Computed values

r²SCAN gives Li2ZnGeS4 (I-42m) (remark: doubtful) a hole effective mass mh* harmonically averaged over directions of 1.354 m_e.
GGA-PBEsol predicts that Al₂Sc₃N₅ (No. 12) has a V/N of 10.1 Å³ per atom.
r²SCAN+SOC predicts that GaZr₂N (No. 8) has an electronic density of states near the Fermi level (within about 0.4 eV) of 0.367 states/eV per atom.
r²SCAN gives La₄Ba₂SO₇ (No. 160) (remark: doubtful) a hole effective mass mh* harmonically averaged over directions of 2.497 m_e.